DFT results

With rev-vdW-DF2, we obtain for substitutional niobium on the molybdenum sublattice of a suspended 2H-MoS$_2$ monolayer at 2% compressive biaxial strain (remark: a lower bound, as the guest's own compounds aren't counted; not checked against measurements) a formation energy of the neutral defect under Mo-rich conditions, with μ_Nb referenced to bcc Nb of -0.07 eV and a formation energy of the neutral defect under S-rich conditions, with μ_Nb referenced to bcc Nb of -2.71 eV.

Calculations on Ni interstitial impurity inside a free-standing trigonal-prismatic (2H) MoTe$_2$ monolayer with HSE (remark: a hybrid suits the metal reservoir poorly; not checked against measurements) yield an E^f[D^0] with fcc Ni as the Ni reservoir of 0.91 eV.